* CaBaAsP (P3m1): BEEF-vdW volume per atom 30.9 Å^3/atom
* In3Ga2P5 (C2): PET-OMat-S+D3(BJ) (machine-learned potential) volume per atom 23.2 Å^3/atom